clean Co(0001), surface Co atom (bonded to 9 Co, and to C of the adsorbate; level with the adsorbate-free surface's top heavy atom; one of 2 alike) beside the adsorbed product of the step ZnEt2 → ZnEt* + Et*, adsorbed at an areal density of 1.19/nm² | r2SCAN ΔSCF on r2SCAN+rVV10 geometries (remark: its lab check passed, but had no case like this; the product may have lower forms; about the mean of a spin-split line) | Co 2p3/2 chemical shift referenced to the substrate's own Co 2p3/2 line -0.05 eV | Co 2p3/2 CLS in the initial-state approximation, relative to the substrate peak -0.09 eV | Co 2p3/2 final-state shift vs. the substrate line 0.04 eV